Li2HOCl [P4mm], neutral Li vacancy, 40-atom cell by vdW-DF2 => M_tot per cell 0.999 μ_B, largest single-site spin moment (m_max) 0.236 μ_B
CdZnS2 [Pmm2], phosphorus-for-sulfur substitution (next to 4 Cd), substitution level 1/12 by DFT-LDA (remark: doubtful) => M_tot per cell 0.015 μ_B, largest single-site spin moment (m_max) 0.002 μ_B
SrCa2PbTe4 [P2/m], Bi substituting for Te (next to 3 Ca, 1 Pb and 2 Sr), 1 in 16 by DFT (PBEsol) (remark: doubtful) => M_tot per cell 0.146 μ_B, largest single-site spin moment (m_max) 0.041 μ_B
MgZnSiO4 [C2/m], neutral magnesium vacancy (site 1 of 2), supercell size: 28 atoms by DFT (PBEsol) => M_tot per cell 1.921 μ_B, largest single-site spin moment (m_max) 0.177 μ_B
niobium diarsenide (NbAs2) [C2/m], chromium-for-niobium substitution, Cr doping level: 10% by DFT (r2SCAN) => M_tot per cell 1 μ_B, largest single-site spin moment (m_max) 2.375 μ_B
Rb2LiLuCl6 [Fm-3m], oxygen-for-chlorine substitution, substitution level 1/24 by r2SCAN+D3(BJ) => M_tot per cell 1 μ_B, largest single-site spin moment (m_max) 0.812 μ_B
Sr4P2ClBr [P2/m], silver-for-strontium substitution (next to 1 Br, 2 Cl and 3 P), substitution level 1/16 by DFT (PBEsol) => M_tot per cell 0.988 μ_B, largest single-site spin moment (m_max) 0.141 μ_B
wurtzite zinc(II) sulfide [P6_3mc], chromium-for-zinc substitution, Cr doping level: 25% by DFT (PBEsol) => M_tot per cell 4 μ_B, largest single-site spin moment (m_max) 3.342 μ_B
Na5BrI4 [I4/mmm], selenium-for-iodine substitution (site 2 of 2), substitution level 1/12 by DFT-LDA => M_tot per cell 1 μ_B, largest single-site spin moment (m_max) 0.722 μ_B
calcium selenate (CaSeO4) [Cmce], fluorine-for-oxygen substitution (site 1 of 3), substitution level 1/16 by r2SCAN+rVV10 => M_tot per cell 1 μ_B, largest single-site spin moment (m_max) 0.194 μ_B
Hf3TiS4Se4, Cl substituting for S (site 4 of 4) in a sheet, 1 in 12 by r2SCAN+rVV10 (remark: doubtful) => M_tot per cell 0.989 μ_B, largest single-site spin moment (m_max) 0.250 μ_B
YAlGeO5 [Pbam], fluorine-for-oxygen substitution (next to 2 Ge), substitution level 1/20 by r2SCAN+D3(BJ) => M_tot per cell 1 μ_B, largest single-site spin moment (m_max) 0.124 μ_B
LiCl [F-43m], Pb substituting for Li, 1 in 27 by DFT (PBEsol) => M_tot per cell 1 μ_B, largest single-site spin moment (m_max) 0.291 μ_B
Al8PAs5Sb2 [Pm], neutral antimony vacancy (site 2 of 2), supercell size: 64 atoms by DFT (r2SCAN) => M_tot per cell 1 μ_B, largest single-site spin moment (m_max) 0.211 μ_B
Ga2Al4As3Sb3 [Pm], neutral arsenic vacancy (site 2 of 3), supercell size: 24 atoms by hybrid DFT (HSE06) (remark: doubtful) => M_tot per cell 0.000 μ_B, largest single-site spin moment (m_max) 0.000 μ_B
BNbO4 [F-43m], fluorine-for-oxygen substitution, substitution level 1/16 by DFT (PBEsol) => M_tot per cell 1 μ_B, largest single-site spin moment (m_max) 0.135 μ_B
Rb2TaSCl5 [I4mm], neutral tantalum vacancy, supercell size: 36 atoms by DFT-LDA => M_tot per cell 1 μ_B, largest single-site spin moment (m_max) 0.505 μ_B
Al3BP2As2 [R3m], neutral boron vacancy, supercell size: 32 atoms by DFT (r2SCAN) => M_tot per cell 1 μ_B, largest single-site spin moment (m_max) 0.118 μ_B
HfGe3Si2N8 [R3m], neutral Si vacancy (6-fold site), 28-atom cell by DFT (PBEsol) (remark: doubtful: the moment doesn't fit the electron count, so bands are partly filled on this k-mesh) => M_tot per cell 1.809 μ_B, largest single-site spin moment (m_max) 0.349 μ_B
antimony selenoiodide (SbSeI) [Pnma], tellurium-for-iodine substitution, Te doping level: 12.5% by DFT-LDA (remark: doubtful: the moment doesn't fit the electron count, so bands are partly filled on this k-mesh) => M_tot per cell 0.872 μ_B, largest single-site spin moment (m_max) 0.464 μ_B
strontium phosphide (Sr3P2) [P-3m1], neutral strontium vacancy (12-fold site), supercell size: 30 atoms by DFT (r2SCAN) (remark: doubtful: it relaxed to a cell whose proportions differ from the given one's by over 8%) => M_tot per cell 1.221 μ_B, largest single-site spin moment (m_max) 0.061 μ_B
YGa6AlN8 [P-42m], neutral nitrogen vacancy (next to 3 Ga and 1 Y), supercell size: 32 atoms by hybrid DFT (HSE06) (remark: doubtful) => M_tot per cell 0.000 μ_B, largest single-site spin moment (m_max) 0.000 μ_B
geikielite (magnesium metatitanate), gold-for-titanium substitution, substitution level 1/14 by DFT (r2SCAN) => M_tot per cell 1 μ_B, largest single-site spin moment (m_max) 0.423 μ_B
ScAl2N3 [Cm], carbon-for-nitrogen substitution (site 2 of 6), C doping level: 8.33% by DFT (r2SCAN) => M_tot per cell 0.998 μ_B, largest single-site spin moment (m_max) 0.323 μ_B
K2PtCl6-type rubidium hexachlorozirconate, neutral hydrogen interstitial, supercell size: 36 atoms by r2SCAN+D3(BJ) => M_tot per cell 1 μ_B, largest single-site spin moment (m_max) 0.328 μ_B
Ga2BiSbO8 [Cmmm], neutral bismuth vacancy, supercell size: 48 atoms by DFT (PBEsol) => M_tot per cell 4.946 μ_B, largest single-site spin moment (m_max) 0.806 μ_B
quartz-type germanium oxide, zinc-for-germanium substitution, substitution level 1/9 by DFT-LDA => M_tot per cell 2 μ_B, largest single-site spin moment (m_max) 0.285 μ_B
LaAgOSe [P4/nmm], neutral native lanthanum interstitial, supercell size: 32 atoms by r2SCAN-L => M_tot per cell 1 μ_B, largest single-site spin moment (m_max) 0.160 μ_B
Ca3MnN3 [Cmcm], neutral nitrogen vacancy (6-fold site), supercell size: 56 atoms by hybrid DFT (HSE06) (remark: doubtful) => M_tot per cell 1 μ_B
Rb3LuP2O8 [P-3m1], neutral Rb vacancy (7-fold site), 42-atom cell by r2SCAN+D4 => M_tot per cell 1 μ_B, largest single-site spin moment (m_max) 0.096 μ_B
Mg4SSe3 [Pmn2_1], arsenic-for-sulfur substitution, substitution level 1/8 by DFT (PBEsol) => M_tot per cell 1 μ_B, largest single-site spin moment (m_max) 0.382 μ_B
sodium fluorotitanate (Na2TiF6) [P-31m], neutral titanium on the sodium site, supercell size: 27 atoms by DFT (r2SCAN) => M_tot per cell 3 μ_B